DFT results

- gaseous MnH(CO)3⁻, doublet, anion of: tricarbonylhydridomanganese: ωB97X-D3(BJ) largest C-Mn-H angle 180 degrees